Computed values

Calculations on ScRuPdAl (space group Pmmm) with r²SCAN yield an interband ε2 (3 eV) of 13 and an interband ε2 (5 eV) of 10.